Calculated properties

Compound; Functional; Shortest C–Ru bond length between adsorbate and surface [Å]; d_max(C-C) within the adsorbate [Å]; C-O bond length of the adsorbed species [Å]
CCCO on Ru(10-15); rev-vdW-DF2; 2.00; 1.42; 1.20